DFT results

| formula | space group | functional | DOS within ~0.2 eV of E_F [states/eV per atom] | average Fermi velocity [10⁵ m/s] |
|---|---|---|---|---|
| ZnPt2In | Pmm2 | r2SCAN+SOC | 0.263 | 10.57 |